Formula & Space group & System & Theory & Remark & Result \\
\hline
an isolated pair of neutral Al and Cs atoms & - & lowest electronic state found, relative to the separate atoms & scalar-relativistic PBE0 & not checked against measurements & pair potential V(r) at r = 0.6 Å 793.3 eV; pair potential V(r) at r = 0.7 Å 486.8 eV; pair potential V(r) at r = 0.8 Å 305.4 eV; pair potential V(r) at r = 0.9 Å 200.7 eV; pair potential V(r) at r = 1 Å 138.4 eV; pair potential V(r) at r = 1.1 Å 98.49 eV \\
indium zinc oxide (amorphous, 1 In per 5 Zn) & - & In atom (neighbours O at 2.11, 2.12 and 2.18 Å; nearest metal Zn at 2.85 Å; 1.72 Å from the defect) with the most spin in its sphere at an O vacancy holding one H (charge 0; as H on metal; the missing O was bonded to 1 In and 2 Zn; nearest metals In at 1.7 Å, Zn at 2.2 Å, Zn at 2.5 Å, Zn at 2.6 Å and Zn at 3.1 Å) & r2SCAN & not checked against measurements; a learned potential made the glass; this method's Ga and In couplings were 30 to 70% too small in two measured radicals; the isotropic part lacks core polarization; this form is never the stable one in HSE06 & ¹¹⁵In isotropic hyperfine coupling constant 4153 MHz; principal hyperfine parameter A$_{ii}$ of ¹¹⁵In (smallest in magnitude) 4053 MHz; A$_{mid}$(¹¹⁵In) (hyperfine principal value of intermediate magnitude) 4054 MHz; ¹¹⁵In HFCC (largest-magnitude principal component) 4352 MHz \\
gaseous SiN & - & name: silicon mononitride & binary-encounter-Bethe (BEB) theory on Hartree-Fock orbitals with an ωB97M-V threshold & - & peak total electron-impact ionisation cross-section 4.83 Å² \\
H–Ge(100)(2×1) with one Ge–H bond per dimer atom & - & band of the bend of GeH bonded to three Ge (16 modes per cell), 1.3 nm² cell & PBEsol & not checked against measurements; rough, from few k-points & integrated IR absorption intensity per cell, summed over both in-plane polarisations 8800 km/mol \\
the gas-phase abstraction Co(acac)2 + H → Co(CH3C(O)CHC(CH2)O)(acac) + H2 & - & acac: acetylacetonate & PW6B95-D3(BJ)//ωB97X-D3(BJ) & the same calculation in ωB97M-V missed its lab check on activation energies & activation enthalpy at 298 K (from separated reactants, quintet path) 18.3 kJ/mol \\
AuPb3 & I-42m & r2SCAN structure & PBEsol & - & ρλ along the a axis at constant λ 25.2 ×10⁻¹⁶ Ω m²; ρ₀λ product along c (constant mean free path approximation) 14.8 ×10⁻¹⁶ Ω m²; ρλ (constant λ, from direction-averaged σ) 20.4 ×10⁻¹⁶ Ω m² \\
Si$_{42}$C$_{10}$O$_{64}$ model of amorphous silicon oxycarbide containing 9 at.% carbon and no hydrogen & - & reaction Si-C + H2 → Si-H + H-C of one molecule with one Si-C bond, at one 1.92 Å bond picked as typical, with the attacked Si bonded to 2 O and 2 C, and the leaving C to 4 Si at angles of 100°, 110° and 113° to the bond & PBE0-D3(BJ) on r²SCAN+rVV10 geometries & not checked against measurements; the glass is a bond-switching model & insertion energy of the intact molecule from the gas phase to a site beside the bond in the empty glass 1.32 eV \\
interstitial oxygen in amorphous indium gallium oxide (In:Ga = 1:5) & - & at a site where it rests at charge 0 as a peroxide ion, with O bonded to Ga at 1.88 Å, Ga at 1.96 Å, and O bonded to Ga at 1.87 Å & DD-PBE0 & a learned potential made the glass; not checked against measurements, and a related check on crystals missed; a single hole may be bound too weakly; one site in one model & effective electron correlation energy (U) -0.80 eV \\
α-quartz silicon(IV) oxide & P3$_{2}$21 & H interstitial defect next to a Ga-on-Si substitution (H$_{i}$–Ga$_{Si}$), charge 0, C1 symmetry, local vibrational mode: the only one, mainly a stretch of O-H & RPBE at r²SCAN's lattice & - & harmonic wavenumber 3468 cm⁻¹ \\
amorphous In-Ga-Zn oxide (In:Ga:Zn = 1:2:1) & - & O atom (bonded to 1 In, 1 Ga and 2 Zn at 1.91 to 2.25 Å), defect-free, quenched sample 1 & r²SCAN with semicore states & such values missed their lab check; a learned potential made the glass & ¹⁷O QCC (C_Q) 2.00 MHz \\
pristine Mo(110) & - & reaction C5H9O* → C4H9* + CO* at a full inhibitor layer of pivalic acid (bound by tBuCOOH → C5H9O* + O* + ½ H2; 2.6 per nm²), 1.54 nm² cell & r²SCAN+rVV10 & this method missed its lab check on layers' densities and losses; the products may lie far above their lowest places & ΔE$_{r}$ (products adsorbed on the surface) 1.73 eV \\
second intermediate in the aqueous cleavage of the Si-N bond of SiH-NH at a corner of the cage Si4(NH)6, whose other corners bear H (a cluster model of silicon nitride) by acid hydrolysis with H3O⁺ & - & 3 further explicit waters, etchant at 1 mol/L, associative path; at this point: adduct & ωB97M-V/SMD//B3LYP-D4 & a structure keeps a stray imaginary mode & WBI(Si–N_leaving) 0.37; IAO-derived charge of the silicon center 1.48 e; IAO partial charge of the leaving nitrogen atom -0.96 e; Wiberg bond order (WBO) of the new silicon–oxygen bond 0.46 \\
otherwise H-covered Si(111) & - & band of the Si-Ge stretch of GeH3 bonded to Si (mixed with the motion of the slab's own bonds; one mode per cell) at the reacting site after the step GeH4(g) → GeH3* + H* (at two neighbouring top atoms (bare Si and bare Si)), 1.2 nm² cell & r²SCAN+rVV10 & not checked against measurements; this method's intensities are noisy on Si and Ge, and weak ones by twofold or more; the product may have lower forms; less sure, as it couples to atoms that were held & IR intensity per cell from the dynamic dipole normal to the surface 0.1 km/mol \\
clean (0001) face of Al$_{2}$O$_{3}$ in the alpha phase & - & C atom (in C9H24HfN3; bonded to 3 H and C; 3.2 Å above the adsorbate-free surface's top heavy atom; one of 2 alike) of the adsorbed product of the step Hf(NEtMe)4 → Hf(NEtMe)3* + NEtMe*, coverage 0.73 per nm² & r²SCAN on r²SCAN+rVV10 geometries & the product may have lower forms & initial-state Bader charge of C (no core hole) 0.03 e; Bader charge of C with the core hole (hole charge included) -1.10 e; Bader electron gain ΔN of the adsorbate in response to core ionization (overestimates the transferred charge) 0.12; spread of the C 1s initial-state shifts across like atoms (highest minus lowest) 0.23 eV \\
aluminium nitride (AlN) & - & vacancy on the N sublattice next to a Ge-on-Al substitution (V$_{N}$–Ge$_{Al}$), charge +2, atom: Al with 3 N at 1.83 to 1.85 Å, 2.1 Å from the defect & HSE06 ΔSCF on r²SCAN geometries & such values missed their lab check, which had only other elements & change in aluminum 2p binding energy from its perfect-crystal value 1.48 eV \\
bare wurtzite ZnO(10-10) & - & ordered monolayer of the phosphonic acid C18H39O3P (R-PO(OH)2 → RPO3H* + H*, R = octadecyl, H* on a surface anion) & optB88-vdW on rev-vdW-DF2 geometries & not checked against measurements; a small difference, which magnifies errors; at one density or more, a proton has passed between the heads, so the equation gives their average form & differential reaction energy per molecule from 2.98 to 3.98 molecules/nm² (negative = favorable) -4.5 eV \\
isolated neutral Te–Pt atom pair & - & lowest electronic state found, classical scattering by the repulsive part of the potential, by centre-of-mass energy & scalar-relativistic PBE0 & not checked against measurements & diffusion cross section at 100 eV 5.69 Å²; diffusion cross section at 300 eV 3.81 Å²; diffusion cross section at 1000 eV 2.21 Å²; diffusion cross section at 3000 eV 1.25 Å² \\
pristine Cu(111) & - & H2 adsorbed on a full inhibitor layer of pivalic acid (bound by tBuCOOH → C5H9O2* + ½ H2; 3.4 per nm²), 1.48 nm² cell & r²SCAN+rVV10 & this method missed its lab check on layers' densities and losses & energy change on adsorption of the intact molecule (negative if bound) -0.24 eV \\
amorphous InGaZnO4 (cooled at 3 K/ps) & - & In atom (bonded to 6 O; 2.85 Å from the defect) at interstitial H (charge -1; as a hydroxyl; nearest metals Ga at 2.3 Å, Ga at 2.5 Å, In at 2.7 Å, In at 2.9 Å and Ga at 2.9 Å) & r2SCAN & not checked against measurements; a learned potential made the glass; it may ionize in a larger cell; metals trap two of the electrons, and in HSE06 such forms are almost never as stable as charge +1; includes a lasting rearrangement of the glass; without the cell's charged background, about 0.2 eV higher per unit of positive charge; with the core hole its sign may differ & In 1s binding energy shift in the initial-state approximation, relative to the In mean in the pristine film 0.04 eV; In 1s binding energy shift in the initial-state approximation, relative to the same atom without the defect 0.10 eV \\
NH$_{2}$/NH-terminated β-Si$_{3}$N$_{4}$(0001) (6.0 and 6.0 nm⁻², respectively) & - & etch step (*N)2SiF2 + H(g) → (*N)SiF2• + *NH (H• breaking the Si-N back bond, from the N side; once the site has reacted with 1 HF; the site also has a dative bond to *NH2), 1.50 nm² cell & HSE06-D3(BJ)//r²SCAN+rVV10 & not checked against measurements; its electronic state is in doubt & reaction energy referenced to the separated reactants 0.09 eV \\
reactant complex of the gas-phase protolysis Rh(Me-amd)(CO)2 + HI → RhI(CO)2 + HMe-amd & - & singlet; HMe-amd: N,N'-dimethylacetamidine, Me-amd: N,N'-dimethylacetamidinate & ωB97M-V//ωB97X-D3(BJ) & not checked against measurements & enthalpy change from the free reactants at 298 K -29.4 kJ mol⁻¹ \\
Si on the Al site at the 180° domain boundary on the (10$\bar{1}$0) plane in wurtzite AlN & - & the zigzag inversion boundary IDB*, charge +1, one defect per 185 Å² of wall, wall moving held flat & r²SCAN+rVV10 & not checked against measurements; uncorrected for its images' field, which can attract the wall & domain-wall step barrier through the defect, easier direction 6.087 eV; migration barrier for the domain-wall step through the defect, harder direction 6.227 eV; E$_{a}$ for domain-wall motion past the defect (overall, easy direction) 6.131 eV; overall migration barrier of the domain wall past the defect in the harder direction 6.227 eV \\
interstitial hydrogen close to the interface of SiO$_{2}$ with the (1$\bar{1}$00) face of 4H-SiC & - & 0.1 Å into the 4H-SiC from interface 1, bonded to 1 O at charge +1, bonded to 1 O at charge -1, Fermi level at the VBM of 4H-SiC, against H2 molecules & HISS & one site in one model; its depth differs with its charge; not checked against measurements & formation energy (q = +1) -1.41 eV \\
gallium monophosphide (GaP) & - & Na-on-Ga substitution (Na$_{Ga}$), charge -2 & HSE06 & its small supercell probably lowers the symmetry & direction-independent on-site spring constant k of sodium 5.7 eV/Å² \\
cobalt metal (Co) & P6$_{3}$/mmc & suspended (0001)-oriented film, 1.19 nm in thickness,, 6 atomic layers, 300 K, current along [1-100] & r²SCAN on rescaled PBEsol geometries & not checked against measurements; a lower magnetic state may have been missed & ballistic conductance per unit width 14.9 G₀/nm; specific ballistic conductance G$_{b}$/A 0.963 ×10¹⁵ S/m²; (G$_{bal}$/A)/(G$_{bal}$/A)_bulk 0.936; fraction of bulk conductivity at the same constant scattering time 1.11; majority-spin ballistic conductance fraction G$_{maj}$/(G$_{maj}$ + G$_{min}$) 55 % \\
Hf(NMe2)4 adsorbed on a free monolayer of MoS2, with one top S in 16 missing & - & coverage 0.72 per nm², intact & r²SCAN+rVV10 & not checked against measurements; the gap nearly closes, so it's sensitive to the cell and method & ΔE$_{ads}$ (negative means binding) -0.84 eV \\
substitutional Ni at a site 4.3 Å below the Rh(111) surface & - & - & rev-vdW-DF2 & - & vertical position of Ni above the clean surface's outermost atoms -4.36 angstrom; distance of Ni from the ideal lattice position 0.02 angstrom; closest nickel–rhodium contact distance 2.66 angstrom; q$_{Bader}$(Ni) 0.17 e; maximum host-atom displacement Δr$_{max}$ 0.03 angstrom \\
*Pt(CH$_{2}$) → *Pt + *CH$_{2}$ on Pt(111) & - & - & r²SCAN+rVV10//rev-vdW-DF2 & this method puts whole depositions too far uphill & reaction energy at infinite separation of the adsorbed species 0.26 eV \\
the first intermediate in the aqueous cleavage of the Ge-O bond of Ge(OH)3-OSi(OH)3 (a cluster model of SiGe's oxide) by water & - & 3 further explicit waters, in pure water, associative path; at this point: adduct & ωB97M-V/SMD//B3LYP-D4 & - & WBI(Ge–O_leaving) 0.61; IAO-derived charge of the germanium center 1.74 e; IAO partial charge of the leaving oxygen atom -1.01 e \\
dissociation of adsorbed AlH$_{2}$F into adsorbed AlH$_{2}$ and F on the Al/Co-terminated CoAl(110) surface & - & - & optB88-vdW//rev-vdW-DF2 & this method puts whole depositions too far uphill & reaction energy at infinite separation of the adsorbed species 1.25 eV \\
electron-induced heterolytic cleavage of an isolated C$_{2}$H$_{2}$ molecule into CH⁺ and CH⁻ ions & - & parent molecule: acetylene & B2GP-PLYP-D3(BJ)//ωB97X-D3(BJ) & not checked against measurements & 0 K thermochemical limit for the reaction 19.46 eV \\
Sb-doped 4H-SiC (P6₃mc, 3.0×10²¹ cm⁻³, 6.25% of Si sites substituted) & - & periodic array of neutral dopants, site beside 4 C (quasi-cubic), at the undoped r2SCAN lattice, site symmetry 3m, no spin-orbit coupling & TASK on r²SCAN geometries & not checked against measurements; another form is close in energy, and other methods may prefer it & electron–dopant coupling strength (RMS matrix element × cell volume, Δk = 1.18 Å⁻¹, 0.00 eV from the CB edge) 15 eV Å³ \\